Computed values

formula; space group; theory; average distance from the Sb site to its 6 nearest neighbors [Å]
SbSeCl; P21/m; rVV10; 2.882
BaCuSbSe3; P21/m; DFT-PBEsol; 2.858